Computed values

With r2SCAN, we obtain for K3TaNb2O9 in Amm2 (+1.5% biaxial strain in the (100) plane) a distance from K to its farthest first-shell neighbor of 3.047 Å and an εzz (z normal to the (100) plane) of -0.728 %.